First-principles data

V_O defect in the vicinity of the interface between a-Al₂O₃ and the (001) surface of SnO, 1.1 Å into the amorphous Al2O3 from interface 1 by HISS (remark: one site in one model; shallow levels aren't counted) → q (E_VBM ≤ EF ≤ E_CBM, SnO) 0.00 e